First-principles data

## Co2AlO4 (space group Fd-3m)
HSE06 results
largest single-site spin moment (m_max): 2.926 μ_B

## Ca₃Re₂CoO₉ (space group Cmcm)
PBE+U results
largest single-site spin moment (m_max): 2.700 μ_B

## NaFe₅F₁₂ (space group Cmmm)
r²SCAN results
largest single-site spin moment (m_max): 3.940 μ_B

## CoTiO2Br2, sheet
PBEsol results
largest single-site spin moment (m_max): 2.333 μ_B
mean density of states in a window of roughly ±0.2 eV centred on EF: 0.396 states/eV per atom
spin polarisation in the vicinity of the Fermi level: -80.52 %